Calculated properties

r²SCAN gives an O atom (bonded to 3 In and 1 Zn at 2.01 to 2.21 Å) in amorphous phase of In-Ga-Zn-O with 2:1:1 cation stoichiometry (pristine, quenched model 7) (remark: such values missed their lab check; a learned potential made the glass) a quadrupole coupling C_Q of ¹⁷O of -1.50 MHz and a field-gradient asymmetry η of 0.12.
HSE06 on r2SCAN geometries predicts that an O atom (bonded to 3 In and 1 Ga; 2.98 Å from the defect) at interstitial H (charge -1; as H on metal; nearest metals Ga at 1.7 Å, In at 1.9 Å, Zn at 2.2 Å, Ga at 3.0 Å and In at 3.4 Å) in amorphous phase of In-Ga-Zn-O with 3:1:2 cation stoichiometry (remark: such values missed their lab check; a learned potential made the glass; the structure isn't a minimum in HSE06; usually not the lowest form at this charge) has a quadrupole coupling C_Q of ¹⁷O of 2.91 MHz.
LAK on r2SCAN geometries predicts that an O atom (bonded to 1 In, 1 Ga and 1 Zn at 1.88 to 2.06 Å) in amorphous phase of In-Ga-Zn-O with 1:1:4 cation stoichiometry (pristine, quenched model 1) (remark: such values missed their lab check; a learned potential made the glass) has a quadrupole coupling C_Q of ¹⁷O of 4.56 MHz.
LAK on r2SCAN geometries predicts that an O atom (bonded to 2 In and 1 Ga; 3.79 Å from the defect) at interstitial H (charge -1; as a hydroxyl; nearest metals Zn at 2.4 Å, Zn at 2.4 Å, Zn at 2.5 Å, Ga at 2.8 Å and In at 3.0 Å) in amorphous phase of In-Ga-Zn-O with 1:1:2 cation stoichiometry (remark: such values missed their lab check; a learned potential made the glass; it may ionize in a larger cell; metals trap two of the electrons, and in HSE06 such forms are almost never as stable as charge +1) has a quadrupole coupling C_Q of ¹⁷O of 3.36 MHz.
HSE06 on r2SCAN geometries gives an O atom (bonded to 3 In at 2.04 to 2.14 Å) in amorphous phase of In-Ga-Zn-O with 5:1:3 cation stoichiometry (pristine, quenched model 4) (remark: such values missed their lab check; a learned potential made the glass; the sign means little, as η is near 1) a quadrupole coupling C_Q of ¹⁷O of 4.46 MHz.
LAK on r2SCAN geometries predicts that an O atom (bonded to 3 In and 1 Zn; 2.87 Å from the defect) at interstitial H (charge +1; as a hydroxyl; nearest metals Zn at 2.4 Å, Zn at 2.4 Å, In at 2.5 Å, Ga at 2.6 Å and Ga at 2.9 Å) in InGaZnO4 quenched into the amorphous state at 3 K ps⁻¹ (remark: such values missed their lab check; a learned potential made the glass; includes a lasting rearrangement of the glass) has a quadrupole coupling C_Q of ¹⁷O of 0.77 MHz.
HSE06 on r2SCAN geometries gives an O atom (bonded to 1 In and 2 Ga at 1.83 to 2.29 Å) in amorphous phase of In-Ga-Zn-O with 2:2:1 cation stoichiometry (pristine, quenched model 8) (remark: such values missed their lab check; a learned potential made the glass) a quadrupole coupling C_Q of ¹⁷O of 5.50 MHz.
LAK on r2SCAN geometries gives an O atom (bonded to 3 Ga; 3.18 Å from the defect) at interstitial H (charge +1; as a hydroxyl; nearest metals Ga at 2.5 Å, Ga at 2.5 Å, Ga at 2.7 Å, Ga at 2.7 Å and Ga at 2.8 Å) in amorphous phase of In-Ga-Zn-O with 1:4:1 cation stoichiometry (remark: such values missed their lab check; a learned potential made the glass) a quadrupole coupling C_Q of ¹⁷O of 5.40 MHz.
r²SCAN predicts that an O atom (of a hydroxyl; neighbours Zn at 2.15 Å (which has 5 O), Zn at 2.20 Å (5 O), In at 2.25 Å (5 O), In at 2.61 Å (6 O); H at 0.998 Å; 1.0 Å from the defect) at interstitial H (charge -1; as a hydroxyl; nearest metals Zn at 2.3 Å, Zn at 2.3 Å, Zn at 2.5 Å, In at 2.6 Å and Ga at 2.7 Å) in amorphous In-Ga-Zn oxide (In:Ga:Zn = 5:1:6) (remark: such values missed their lab check; a learned potential made the glass; it may ionize in a larger cell; metals trap two of the electrons, and in HSE06 such forms are almost never as stable as charge +1; includes a lasting rearrangement of the glass) has a quadrupole coupling C_Q of ¹⁷O of -4.01 MHz and a field-gradient asymmetry η of 0.62.
LAK on r2SCAN geometries gives an O atom (bonded to 3 In and 1 Ga; 3.23 Å from the defect) at interstitial H (charge +1; as a hydroxyl; nearest metals Zn at 2.4 Å, In at 2.5 Å, In at 2.8 Å, Ga at 2.9 Å and Zn at 2.9 Å) in amorphous phase of In-Ga-Zn-O with 1:3:2 cation stoichiometry (remark: such values missed their lab check; a learned potential made the glass) a quadrupole coupling C_Q of ¹⁷O of -2.53 MHz.
r²SCAN predicts that an O atom (bonded to 4 In at 2.12 to 2.28 Å) in a-In-Ga-O (cation ratio In:Ga = 3:1) (pristine, quenched model 1) (remark: such values missed their lab check; a learned potential made the glass) has a quadrupole coupling C_Q of ¹⁷O of -2.23 MHz and a field-gradient asymmetry η of 0.55.
HSE06 on r2SCAN geometries predicts that an O atom (bonded to 1 In and 3 Zn; 3.71 Å from the defect) at interstitial H (charge -1; as a hydroxyl; nearest metals Zn at 2.4 Å, In at 2.4 Å, In at 2.8 Å, Zn at 3.0 Å and In at 3.0 Å) in a-In-Zn-O (cation ratio In:Zn = 1:2) (remark: such values missed their lab check; a learned potential made the glass; it may ionize in a larger cell; metals trap two of the electrons, and in HSE06 such forms are almost never as stable as charge +1) has a quadrupole coupling C_Q of ¹⁷O of 3.04 MHz.
r2SCAN with semicore states gives an O atom (bonded to 1 In and 2 Ga at 1.85 to 2.06 Å) in a-In-Ga-O (cation ratio In:Ga = 1:5) (pristine, quenched model 1) (remark: such values missed their lab check; a learned potential made the glass) a quadrupole coupling C_Q of ¹⁷O of 5.16 MHz.
LAK on r2SCAN geometries gives an O atom (bonded to 4 Zn at 1.89 to 1.98 Å) in a-Ga-Zn-O (cation ratio Ga:Zn = 1:5) (pristine, quenched model 2) (remark: such values missed their lab check; a learned potential made the glass) a quadrupole coupling C_Q of ¹⁷O of -1.55 MHz.
r²SCAN predicts that an O atom (bonded to 2 In, 1 Ga and 1 Zn; 3.87 Å from the defect) at interstitial H (charge -1; as a hydroxyl; nearest metals Zn at 2.4 Å, Zn at 2.5 Å, In at 2.6 Å, In at 2.6 Å and In at 2.7 Å) in amorphous phase of In-Ga-Zn-O with 2:1:3 cation stoichiometry (remark: such values missed their lab check; a learned potential made the glass; metals trap two of the electrons, and in HSE06 such forms are almost never as stable as charge +1; includes a lasting rearrangement of the glass) has a quadrupole coupling C_Q of ¹⁷O of -1.20 MHz and a field-gradient asymmetry η of 0.55.
LAK on r2SCAN geometries gives an O atom (bonded to 4 In at 2.09 to 2.33 Å) in amorphous phase of In-Ga-Zn-O with 3:1:1 cation stoichiometry (pristine, quenched model 3) (remark: such values missed their lab check; a learned potential made the glass) a quadrupole coupling C_Q of ¹⁷O of -1.72 MHz.
LAK on r2SCAN geometries gives an O atom (bonded to 2 Ga and 1 Zn; 2.45 Å from the defect) at an O vacancy holding two H (charge +2; as one H on metal and a hydroxyl; the missing O was bonded to 1 In and 2 Ga; nearest metals Ga at 2.0 Å, In at 2.0 Å, Ga at 2.5 Å, Zn at 3.5 Å and Ga at 3.5 Å) in amorphous phase of In-Ga-Zn-O with 2:3:1 cation stoichiometry (remark: such values missed their lab check; a learned potential made the glass) a quadrupole coupling C_Q of ¹⁷O of 4.84 MHz.
HSE06 on r2SCAN geometries gives an O atom (bonded to 2 In and 2 Zn; 3.35 Å from the defect) at interstitial H (charge -1; as a hydroxyl; nearest metals Zn at 2.3 Å, Zn at 2.4 Å, In at 2.5 Å, In at 2.7 Å and In at 3.3 Å) in amorphous phase of In-Ga-Zn-O with 2:1:2 cation stoichiometry (remark: such values missed their lab check; a learned potential made the glass; metals trap two of the electrons, and in HSE06 such forms are almost never as stable as charge +1; includes a lasting rearrangement of the glass; the sign means little, as η is near 1) a quadrupole coupling C_Q of ¹⁷O of -2.63 MHz.
HSE06 on r2SCAN geometries predicts that an O atom (bonded to 3 Zn; 3.35 Å from the defect) at an O vacancy (charge +2; the missing O was bonded to 2 Ga and 2 Zn; nearest metals Ga at 1.8 Å, Ga at 2.4 Å, Zn at 2.5 Å, Zn at 2.8 Å and Zn at 2.8 Å) in a-Ga-Zn-O (cation ratio Ga:Zn = 1:1) (remark: such values missed their lab check; a learned potential made the glass; includes a lasting rearrangement of the glass) has a quadrupole coupling C_Q of ¹⁷O of 3.86 MHz.
r²SCAN predicts that an O atom (bonded to 4 In at 2.08 to 2.27 Å) in amorphous In2O3 (defect-free, quenched sample 3) (remark: such values missed their lab check; a learned potential made the glass) has a quadrupole coupling C_Q of ¹⁷O of -2.16 MHz and a field-gradient asymmetry η of 0.51.
LAK on r2SCAN geometries predicts that an O atom (bonded to 1 In and 3 Zn; 2.50 Å from the defect) at an O vacancy holding one H (charge -1; as H on metal; the missing O was bonded to 1 In and 3 Zn; nearest metals Zn at 1.5 Å, Zn at 1.8 Å, In at 2.0 Å, Zn at 2.5 Å and Zn at 3.1 Å) in a-In-Zn-O (cation ratio In:Zn = 1:3) (remark: such values missed their lab check; a learned potential made the glass; it may ionize in a larger cell; metals trap two of the electrons, and in HSE06 such forms are almost never as stable as charge +1) has a quadrupole coupling C_Q of ¹⁷O of 2.40 MHz.
LAK on r2SCAN geometries predicts that an O atom (bonded to 2 In, 1 Ga and 1 Zn; 2.96 Å from the defect) at an O vacancy holding one H (charge +1; as H on metal; the missing O was bonded to 1 In and 2 Ga; nearest metals Ga at 1.8 Å, In at 2.3 Å, Ga at 2.7 Å, In at 3.6 Å and In at 3.6 Å) in amorphous In-Ga-Zn oxide (In:Ga:Zn = 4:1:1) (remark: such values missed their lab check; a learned potential made the glass; the sign means little, as η is near 1) has a quadrupole coupling C_Q of ¹⁷O of -2.16 MHz.
LAK on r2SCAN geometries gives an O atom (bonded to 3 In at 2.09 to 2.21 Å) in amorphous phase of In-Ga-Zn-O with 10:1:1 cation stoichiometry (pristine, quenched model 3) (remark: such values missed their lab check; a learned potential made the glass) a quadrupole coupling C_Q of ¹⁷O of -3.96 MHz.
LAK on r2SCAN geometries gives an O atom (bonded to 2 In and 1 Ga; 3.68 Å from the defect) at an O vacancy (charge 0; the missing O was bonded to 1 In and 2 Ga; nearest metals Ga at 1.4 Å, Ga at 2.0 Å, In at 2.1 Å, Ga at 3.4 Å and Ga at 3.4 Å) in a-In-Ga-O (cation ratio In:Ga = 1:2) (remark: such values missed their lab check; a learned potential made the glass) a quadrupole coupling C_Q of ¹⁷O of 6.02 MHz.